Si_{i} in β-silicon nitride (charge -1, spin 1/2, about Cs symmetry, nucleus: N with 4 Si at 1.80 to 2.08 Å, 2.08 Å from the atom with the most spin) was studied in r2SCAN on HSE06 geometries, where its quadrupolar coupling constant CQ for nitrogen-14 equals -1.03 MHz and its net unpaired spin inside the atomic Voronoi polyhedron equals 0.027 electrons.